DFT results

Q: What does a mean-field microkinetic model on r2SCAN+rVV10//rev-vdW-DF2 (worse than guessing on published processes) give for thermal ALD of RuAl on Al-terminated RuAl(100) from Ru(C6H6)(chd), then Al(CH3)2Cl, then H2 (doses: 10 Pa for 2 s then 100 Pa for 10 s then 100 Pa for 10 s, with 5 s purges, chd: 1,3-cyclohexadiene) (remark: this model missed its lab check; growth from the precursor alone may be false; the model has no sink for the precursor's carbon, so any that stays limits growth; the cycles deposit an excess of the co-reactant's metal, with solid Al4C3 favoured; the co-reactant alone keeps depositing its own metal)?
A: The net number of Al atoms deposited per unit area per cycle at 400 °C is 97 atoms/nm² and the net number of Ru atoms deposited per unit area per cycle at 400 °C is 0.00 atoms/nm².

Task: estimate the a mean-field microkinetic model on RPBE//rev-vdW-DF2 (worse than guessing on published processes) result for thermal atomic layer deposition of RhAl from RhH(PF3)4, followed by Al(CH3)2Cl and then H2, on the mixed Al/Rh-terminated RhAl(110) surface (doses: 10 Pa for 2 s then 100 Pa for 10 s then 100 Pa for 10 s, with 5 s purges) (remark: this model missed its lab check; growth from the precursor alone may be false; no growth of RhAl, with solid C favoured; that may be false, as this functional puts deposition too far uphill; not yet steady).
Answer: net number of Al atoms deposited per unit area per cycle at 200 °C 0.043 atoms/nm², net number of Rh atoms deposited per unit area per cycle at 200 °C 0.00 atoms/nm², net number of Al atoms deposited per unit area per cycle at 300 °C 0.00 atoms/nm² and net number of Rh atoms deposited per unit area per cycle at 300 °C 0.00 atoms/nm²

Task: estimate the a mean-field microkinetic model on r2SCAN+rVV10//rev-vdW-DF2 (worse than guessing on published processes) result for thermal ALD of IrAl on Al/Ir-terminated IrAl(110) from Ir(acac)(CO)2, then Al(N(CH3)2)3, then H2 (doses: 10 Pa for 2 s then 100 Pa for 10 s then 100 Pa for 10 s, with 5 s purges, acac: acetylacetonate) (remark: this model missed its lab check; growth from the precursor alone may be false; the model has no sink for the precursor's carbon, so any that stays limits growth; no growth of IrAl, with solid Al2O3 favoured; that may be false, as this functional puts deposition too far uphill).
Answer: net number of Al atoms deposited per unit area per cycle at 400 °C 0.079 atoms/nm² and net number of Ir atoms deposited per unit area per cycle at 400 °C 0.079 atoms/nm²

Q: What does a mean-field microkinetic model on RPBE//rev-vdW-DF2 (worse than guessing on published processes) give for thermal ALD of TiAl on Al-terminated γ-TiAl(110) from Ti(N(CH3)2)3Cp, then AlH(CH3)2 (doses: 10 Pa for 2 s then 100 Pa for 10 s, with 5 s purges) (remark: this model missed its lab check; the model has no sink for the precursor's carbon, so any that stays limits growth; the cycles deposit an excess of the co-reactant's metal, with solid C favoured; the co-reactant alone keeps depositing its own metal)?
A: The net number of Al atoms deposited per unit area per cycle at 300 °C is 3.7 atoms/nm², the net number of Ti atoms deposited per unit area per cycle at 300 °C is 0.00 atoms/nm², the net number of Al atoms deposited per unit area per cycle at 400 °C is 240 atoms/nm² and the net number of Ti atoms deposited per unit area per cycle at 400 °C is 0.00 atoms/nm².

Q: What does a mean-field microkinetic model on r2SCAN+rVV10//rev-vdW-DF2 (worse than guessing on published processes) give for thermal ALD of CoAl on Al/Co-terminated CoAl(110) from CoCp2, then Al(N(CH3)2)3, then H2 (doses: 10 Pa for 2 s then 100 Pa for 10 s then 100 Pa for 10 s, with 5 s purges) (remark: this model missed its lab check; the model has no sink for the precursor's carbon, so any that stays limits growth; the slab's lower magnetic state isn't used; no growth of CoAl, with solid AlN favoured; that may be false, as this functional puts deposition too far uphill)?
A: The net number of Al atoms deposited per unit area per cycle at 100 °C is 0.00 atoms/nm², the net number of Co atoms deposited per unit area per cycle at 100 °C is 0.00 atoms/nm², the net number of Al atoms deposited per unit area per cycle at 200 °C is 0.00 atoms/nm² and the net number of Co atoms deposited per unit area per cycle at 200 °C is 0.00 atoms/nm².

Task: estimate the a mean-field microkinetic model on optB88-vdW//rev-vdW-DF2 (worse than guessing on published processes) result for thermal atomic layer deposition of NiAl from Ni(CO)4, followed by Al(CH3)2Cl and then H2, on the mixed Al/Ni-terminated NiAl(110) surface (doses: 10 Pa for 2 s then 100 Pa for 10 s then 100 Pa for 10 s, with 5 s purges) (remark: this model missed its lab check; growth from the precursor alone may be false; the model has no sink for the precursor's carbon, so any that stays limits growth; unlimited, CVD-like growth from an endless supply of gas, off the film's composition, with solid C favoured).
Answer: net number of Al atoms deposited per unit area per cycle at 100 °C 0.00 atoms/nm², net number of Ni atoms deposited per unit area per cycle at 100 °C 4.5 atoms/nm², net number of Al atoms deposited per unit area per cycle at 200 °C 2.5 atoms/nm² and net number of Ni atoms deposited per unit area per cycle at 200 °C 580 atoms/nm²

Q: What does a mean-field microkinetic model on rev-vdW-DF2 (worse than guessing on published processes) give for thermal ALD of Al3Ti on Al-terminated Al3Ti(110) from Ti(CH3)2Cp2, then AlI3, then H2 (doses: 10 Pa for 2 s then 100 Pa for 10 s then 100 Pa for 10 s, with 5 s purges) (remark: this model missed its lab check; the model has no sink for the precursor's carbon, so any that stays limits growth; etching, with solid TiC favoured; that may be false, as this functional puts deposition too far uphill)?
A: The net number of Al atoms deposited per unit area per cycle at 300 °C is -1.5 atoms/nm² and the net number of Ti atoms deposited per unit area per cycle at 300 °C is -0.51 atoms/nm².

Task: estimate the a mean-field microkinetic model on rev-vdW-DF2 (worse than guessing on published processes) result for thermal atomic layer deposition of Al3Sc from ScI3, followed by Al(CH3)3 and then H2, on the mixed Al/Sc-terminated Al3Sc(111) surface (doses: 10 Pa for 2 s then 100 Pa for 10 s then 100 Pa for 10 s, with 5 s purges) (remark: this model missed its lab check; saturation is unsure, as dense layers rebuild the surface; growth, with solid C favoured; the co-reactant alone keeps depositing its own metal).
Answer: net number of Al atoms deposited per unit area per cycle at 400 °C 2.9 atoms/nm² and net number of Sc atoms deposited per unit area per cycle at 400 °C 0.77 atoms/nm²

Task: estimate the a mean-field microkinetic model on rev-vdW-DF2 (worse than guessing on published processes) result for thermal ALD of CuAl2 on Al-terminated θ-CuAl2(001) from Cu(P(CH3)3)(acac), then AlI3, then H2 (doses: 10 Pa for 2 s then 100 Pa for 10 s then 100 Pa for 10 s, with 5 s purges, acac: acetylacetonate) (remark: this model missed its lab check; the precursor already loosens a ligand as it lands; the model has no sink for the precursor's carbon, so any that stays limits growth; saturation is unsure, as dense layers rebuild the surface; no growth of CuAl2; that may be false, as this functional puts deposition too far uphill).
Answer: net number of Al atoms deposited per unit area per cycle at 400 °C -0.0067 atoms/nm² and net number of Cu atoms deposited per unit area per cycle at 400 °C 0.00 atoms/nm²

Q: What does a mean-field microkinetic model on optB88-vdW//rev-vdW-DF2 (worse than guessing on published processes) give for thermal atomic layer deposition of Al3Ta on the Al-terminated Al3Ta(110) surface using TaCp(CO)4 followed by AlH(CH3)2 (doses: 10 Pa for 2 s then 100 Pa for 10 s, with 5 s purges) (remark: this model missed its lab check; the model has no sink for the precursor's carbon, so any that stays limits growth; no growth of Al3Ta, with solid C favoured; that may be false, as this functional puts deposition too far uphill)?
A: The net number of Al atoms deposited per unit area per cycle at 100 °C is 0.00 atoms/nm² and the net number of Ta atoms deposited per unit area per cycle at 100 °C is 0.00 atoms/nm².